Computed values

Task: estimate the DFT (r2SCAN) result for tungsten sulfoselenide [No. 164].
Answer: mean electron effective mass 0.44 electron masses